DFT results

formula  system  method  remark  result
bare (001) surface of monoclinic HfO₂  surface Hf atom (bonded to 6 O; 0.9 Å below the adsorbate-free surface's top heavy atom) beside intact adsorbed SiF4, coverage 0.95 per nm²  PBEsol ΔSCF on r2SCAN+rVV10 geometries  its lab check passed, but had no case like this; the surface is metastable, as it has a lower form; at best metastable, as a reacted form is lower; a bond of the surface opens; less sure for a transition metal in a compound  binding energy offset of the hafnium 4f7/2 photoemission peak from the substrate's own peak 0.14 eV
α-cristobalite SiO₂(101) slab with single (Q3) silanols at a coverage of 4.9 nm⁻²  Hf atom (in C7H17HfN2O2; bonded to 2 N and 2 O, and to 2 O of the surface) of the adsorbed product of the step O-Hf(NEtMe)3* + HCOOH → O-Hf(NEtMe)2(O2CH)* + HNEtMe (earlier: Hf(NEtMe)4 binds at O-H and loses NEtMe as HNEtMe), coverage 0.61 per nm²  PBEsol ΔSCF on r2SCAN+rVV10 geometries  not checked against measurements; the product may have lower forms; less sure for a transition metal in a compound  Hf 4f7/2 XPS chemical shift vs. Hf bonded to 4 N in TEMAHf vapor 1.65 eV